Calculations on Zr$_{3}$Tc$_{3}$Si$_{2}$B [P$\bar{6}$2m] with PBEsol, quasi-harmonic to first order yield an α$_{L}$ (directional mean, 300 K, PBEsol) of 6.3 ppm/°C, a linear thermal expansivity α averaged from 300 K to 1000 K using the PBEsol functional of 7.0 ppm/°C and an average Grüneisen parameter at room temperature (PBEsol) of 1.57. With PBEsol, quasi-harmonic to first order, we obtain for ordered Ba$_{0.875}$Sr$_{0.125}$ [Cmmm] an α$_{L}$ (directional mean, 300 K, PBEsol) of 19.4 ppm/°C, an average Grüneisen parameter at room temperature (PBEsol) of 0.74 and an isochoric thermal pressure coefficient at room temperature calculated with the PBEsol functional of 0.55 MPa/K. Calculations on ZnGaAl$_{2}$Sb$_{4}$ [I$\bar{4}$2m] with PBEsol, quasi-harmonic to first order yield an α$_{L}$ (directional mean, 300 K, PBEsol) of 5.2 ppm/°C, a linear thermal expansivity α averaged from 300 K to 1000 K using the PBEsol functional of 5.9 ppm/°C, an average Grüneisen parameter at room temperature (PBEsol) of 0.57 and an isochoric thermal pressure coefficient at room temperature calculated with the PBEsol functional of 0.79 MPa/K. With PBEsol, quasi-harmonic to first order, we obtain for TaW$_{2}$ [P$\bar{3}$m1] an α$_{L}$ (directional mean, 300 K, PBEsol) of 4.8 ppm/°C, a linear thermal expansivity α averaged from 300 K to 1000 K using the PBEsol functional of 5.1 ppm/°C and an average Grüneisen parameter at room temperature (PBEsol) of 1.67.